Computed values

Crystal & Symmetry & System & Functional & Result \\
\hline
yttrium bromide (YBr3) & R-3 & mobile electrons & HSE06 with spin–orbit coupling & thermopower at 300 K for a doping level of 1e+18 cm⁻³ -716 μV/K; thermopower at 300 K for a doping level of 1e+19 cm⁻³ -518 μV/K; thermopower at 300 K for a doping level of 1e+20 cm⁻³ -320 μV/K; thermopower at 300 K for a doping level of 1e+21 cm⁻³ -129 μV/K \\
Re3N & P-6m2 & - & PBEsol with spin–orbit coupling & energy below which phonons contribute half of the electrical resistivity at 77 K 20 meV \\